r²SCAN+U (on a learned potential's structures, which DFT didn't relax again where its forces were small, with any size correction from that potential's own relaxations) predicts that orthorhombic perovskite CrLaO3 (ion: O, by: vacancy, directions: 3) (remark: here with no correction for the supercell's size) has an activation barrier for oxygen vacancy migration in three dimensions of 1.00 eV. r²SCAN+U (on a learned potential's structures, which DFT didn't relax again where its forces were small, with any size correction from that potential's own relaxations) predicts that NiAs2O4 (P42/mbc) (ion: O, by: vacancy, directions: 3) (remark: here with no correction for the supercell's size) has an activation barrier for oxygen vacancy migration in three dimensions of 1.47 eV. r²SCAN (on a learned potential's structures, which DFT didn't relax again where its forces were small, with any size correction from that potential's own relaxations) predicts that hexagonal perovskite Ta4Ba5O15 has an activation barrier for oxygen vacancy migration in three dimensions of 2.03 eV. r²SCAN+U (on a learned potential's structures, which DFT didn't relax again where its forces were small, with any size correction from that potential's own relaxations) predicts that MoZr2O6 (P-1, no. 2) (remark: here with no correction for the supercell's size) has an activation barrier for oxygen vacancy migration in three dimensions of 1.37 eV. r²SCAN+U (on a learned potential's structures, which DFT didn't relax again where its forces were small, with any size correction from that potential's own relaxations) gives delafossite FeCuO2 (R-3m, no. 166) (remark: here with no correction for the supercell's size) an activation barrier for oxygen vacancy migration in three dimensions of 2.36 eV. r²SCAN (on a learned potential's structures, which DFT didn't relax again where its forces were small, with any size correction from that potential's own relaxations) predicts that PbTi2O6 (C2/m) has an activation barrier for oxygen vacancy migration in three dimensions of 1.95 eV. r²SCAN (on a learned potential's structures, which DFT didn't relax again where its forces were small, with any size correction from that potential's own relaxations) gives Gd3YO6 (R-3) an activation barrier for oxygen vacancy migration in three dimensions of 0.96 eV. r²SCAN (on a learned potential's structures, which DFT didn't relax again where its forces were small, with any size correction from that potential's own relaxations) gives LaAuO3 (Pbcm) (remark: here with no correction for the supercell's size) an activation barrier for oxygen vacancy migration in three dimensions of 1.43 eV.